| Crystal | Symmetry | Case | Method | Result |
|---|---|---|---|---|
| Si | Fd-3m | in tension along [210], other stresses relaxed | r²SCAN | lowest phonon frequency at 20% tensile strain (small-supercell wavevectors, translational modes excluded, negative if imaginary) 3.62 THz |
| Rh | Fm-3m | under (111)[1-10] shear, all other stress components relaxed | r²SCAN | min. phonon freq. (12.2% shear strain, small-supercell q-points, excl. Γ acoustic modes, imaginary if < 0) 1.28 THz |
| BN | F-43m | stretched along [111], otherwise unconstrained | r²SCAN | lowest phonon frequency at 8.8% tensile strain (small-supercell wavevectors, translational modes excluded, negative if imaginary) 14.55 THz |